r2SCAN gives Ti₅IrGa₂ (I4/mmm) a V_zz at the Ga nucleus of -1.03 ×10²¹ V/m², a gallium electric field gradient (EFG) asymmetry parameter of 0.01, an unsigned quadrupole coupling constant (QCC) of Ga of 4.26 MHz and a highest pure quadrupole resonance frequency of gallium of 2.13 MHz.
r2SCAN+rVV10 predicts that LaZnGeBr (R-3m) has a V_zz at the La nucleus of 3.29 ×10²¹ V/m², a lanthanum electric field gradient (EFG) asymmetry parameter of 0.00, an unsigned quadrupole coupling constant (QCC) of La of 16.4 MHz, a highest pure quadrupole resonance frequency of lanthanum of 3.51 MHz, a V_zz at the Zn nucleus of 0.90 ×10²¹ V/m² and a zinc electric field gradient (EFG) asymmetry parameter of 0.00.
r2SCAN gives V12Sn3P (Pmmm) a V_zz at the P nucleus of -2.37 ×10²¹ V/m² and a phosphorus electric field gradient (EFG) asymmetry parameter of 0.35.
r2SCAN gives Ti₅Al₂Sn (I4/mcm) a V_zz at the Al nucleus of -1.85 ×10²¹ V/m², an aluminum electric field gradient (EFG) asymmetry parameter of 0.39, an unsigned quadrupole coupling constant (QCC) of Al of 6.56 MHz, a highest pure quadrupole resonance frequency of aluminum of 1.92 MHz, a V_zz at the Sn nucleus of 2.09 ×10²¹ V/m² and a tin electric field gradient (EFG) asymmetry parameter of 0.41.